{"formula": "the reaction AlCl* → Al* + Cl* on Al-terminated RuAl(100)", "xc": "harmonic transition-state theory on optB88-vdW//rev-vdW-DF2", "remark": "the same calculation in rev-vdW-DF2 missed its lab check on barriers", "log10 of the rate constant of the forward reaction in s⁻¹ at 200 °C": 10.7, "log10 of the rate constant of the forward reaction in s⁻¹ at 300 °C": 11.0, "log10 of the rate constant of the forward reaction in s⁻¹ at 400 °C": 11.2, "log10 of the backward rate constant in site⁻¹ s⁻¹ at 300 °C and unit coverages": 10.0, "log10 of the reactive sticking coefficient at 300 °C": 0.0}
{"formula": "the reaction RuO(EtCp)* → Ru(EtCp)* + O* on Ru(10-11)", "xc": "harmonic transition-state theory on optB88-vdW//rev-vdW-DF2", "remark": "the same calculation in rev-vdW-DF2 missed its lab check on barriers", "log10 of the rate constant of the forward reaction in s⁻¹ at 200 °C": 11.1, "log10 of the rate constant of the forward reaction in s⁻¹ at 300 °C": 11.4, "log10 of the rate constant of the forward reaction in s⁻¹ at 400 °C": 11.6, "log10 of the backward rate constant in site⁻¹ s⁻¹ at 300 °C and unit coverages": 6.6}
{"formula": "the reaction Mo(C6H6)2* → Mo(C6H6)* + C6H6* on Mo(110)", "xc": "harmonic transition-state theory on RPBE//rev-vdW-DF2", "remark": "the path may rise further; only an estimate, as no saddle converged", "log10 of the rate constant of the forward reaction in s⁻¹ at 200 °C": 11.3, "log10 of the rate constant of the forward reaction in s⁻¹ at 300 °C": 11.4, "log10 of the rate constant of the forward reaction in s⁻¹ at 400 °C": 11.5, "log10 of the backward rate constant in site⁻¹ s⁻¹ at 300 °C and unit coverages": -9.9, "log10 of the reactive sticking coefficient at 300 °C": -3.1}
{"formula": "the reaction CH3N(CH3)NH* → N(CH3)2* + NH* on N-terminated ε-TaN(10-11)", "xc": "harmonic transition-state theory on rev-vdW-DF2", "remark": "this method missed its lab check on barriers", "log10 of the rate constant of the forward reaction in s⁻¹ at 200 °C": 11.3, "log10 of the rate constant of the forward reaction in s⁻¹ at 300 °C": 11.8, "log10 of the rate constant of the forward reaction in s⁻¹ at 400 °C": 12.1, "log10 of the backward rate constant in site⁻¹ s⁻¹ at 300 °C and unit coverages": -11.5}